First-principles data

compound & symmetry & case & method & remark & work function Φ [eV] \\
\hline
CrFeAs & P4/nmm & (100)-oriented surface, 5.4-Å-thick slab & GGA-PBEsol & doubtful & 4.53 \\
Bi & - & thin film exposing the (0001) face, ≈8 Å thick, Bi → Sb substitution at the outermost Bi sites & GGA-PBEsol & doubtful & 4.73 \\